DFT results

Task: estimate the DFT (PBEsol) result for a neutral Ca interstitial in CaPtPdAl2 (space group P4/nmm) (30-atom cell).
Answer: electronic density of states near the Fermi level (within about 0.4 eV) 0.455 states/eV per atom

Q: What does DFT (PBEsol) give for Li_Zn (next to 2 Au, 6 Mg and 2 Zn) in Mg3Au2Zn4 (space group C2/m) (sublattice concentration 1/16)?
A: The electronic density of states near the Fermi level (within about 0.4 eV) is 0.289 states/eV per atom.

Task: estimate the DFT (PBEsol) result for Ca_Mg in Mg2NiAl3 (space group P63/mmc) (with 25% calcium).
Answer: electronic density of states near the Fermi level (within about 0.4 eV) 0.366 states/eV per atom

Task: estimate the rVV10 result for Hf_Ta in 2H-tantalum(IV) sulfide (sublattice concentration 1/8) (remark: doubtful: the cells may differ in a second way, such as a distortion that only some of them made, so their differences needn't come from the stated change).
Answer: electronic density of states near the Fermi level (within about 0.4 eV) 0.619 states/eV per atom

Task: estimate the HSE06 hybrid DFT result for neutral V_Ir (site 2 of 3) in Mo2Ir5Pt (space group Amm2) (32-site supercell).
Answer: electronic density of states near the Fermi level (within about 0.4 eV) 0.551 states/eV per atom

Q: What does r2SCAN meta-GGA give for Ru4IrCo5 (space group P3m1)?
A: The electronic density of states near the Fermi level (within about 0.4 eV) is 0.917 states/eV per atom, the spin polarization P close to the Fermi level is -33.78 % and the highest spin moment of any atom is 1.885 Bohr magnetons.

Q: What does DFT-LDA give for neutral V_Ag in Mg2NiAg (space group Fm-3m) (32-site supercell)?
A: The electronic density of states near the Fermi level (within about 0.4 eV) is 0.408 states/eV per atom.

Q: What does HSE06 hybrid DFT give for Hf15Te10Br2 (space group Cm) (middle impurity pair)?
A: The electronic density of states near the Fermi level (within about 0.4 eV) is 0.412 states/eV per atom.

Q: What does HSE03 give for Ir_Rh (8-fold site) in Rh3NiZn4 (space group P4/mmm) (sublattice concentration 1/12) (remark: doubtful)?
A: The electronic density of states near the Fermi level (within about 0.4 eV) is 0.347 states/eV per atom.

Task: estimate the HSE06 hybrid DFT result for NbWNi2Ge2 (space group Pmn21).
Answer: electronic density of states near the Fermi level (within about 0.4 eV) 0.325 states/eV per atom and enthalpy of mixing ΔH_mix from the Pnma end members NbNiGe and WNiGe -14.71 meV/atom

Q: What does r2SCAN+SOC give for a vanadium dopant on a tantalum site in Ta2PdS6 (space group C2/m) (with 16.7% vanadium)?
A: The electronic density of states near the Fermi level (within about 0.4 eV) is 0.140 states/eV per atom.

Task: estimate the r2SCAN+SOC result for Pb_Ga (site 2 of 3) in Y2PdAu3Ga4 (space group C222) (sublattice concentration 1/12).
Answer: electronic density of states near the Fermi level (within about 0.4 eV) 0.444 states/eV per atom